| crystal | system | method | remark | result |
|---|---|---|---|---|
| a-Y$_{2}$O$_{3}$-coated a-SiO$_{2}$ | mean line of the regular O atoms inside the amorphous SiO2 in a stack | r²SCAN ΔSCF on HSE06 geometries | one small model of the interface; includes this model's interface dipole | O 1s binding energy shift relative to the average inside the amorphous Y$_{2}$O$_{3}$ 3.41 eV |
| a-InGaZnO (In:Ga:Zn = 1:3:6) | O atom (neighbours Zn at 1.91 Å (which has 4 O), Zn at 1.96 Å (4 O), Zn at 1.97 Å (4 O), Zn at 2.09 Å (5 O)), defect-free, quenched sample 4 | r²SCAN ΔSCF | not checked against measurements; a learned potential made the glass | E$_{B}$(O 1s) − ⟨E$_{B}$(O 1s, defect-free film)⟩ -0.13 eV |